Compound; System; Functional; Remark; Decadic logarithm of the unimolecular rate constant (s⁻¹) for reaction of the adsorbed complex at 300 °C; Decadic logarithm of the unimolecular rate constant (s⁻¹) for reaction of the adsorbed complex at 400 °C
α-cristobalite SiO2(101) with 2.4 OSiMe3 and 2.4 OH per nm²; reaction O-H* + InMe3 → O-InMe2* + CH4 (first ligand exchange), 1.63 nm² cell; transition-state theory on HSE06-D3(BJ)//r2SCAN+rVV10; r2SCAN+rVV10 missed its lab check on barriers; 6.6; 7.5